crystal & space group & system & method & remark & absorption coefficient at 589 nm with spin-orbit coupling [per μm] \\
\hline
orthorhombic CuBi2O2Br3 & Cmcm, orthorhombic & gap: HSE06, wavelength: 589, thickness: 500 & r2SCAN with spin-orbit coupling, by independent particles and with the shift to HSE06's gap & rough & 0.65 \\
trigonal IrAu3I6 & P312, trigonal & gap: HSE06, wavelength: 589, thickness: 500 & an independent-particle absorption spectrum with spin-orbit coupling (PBE, with HSE06's shift) & - & 0.00 \\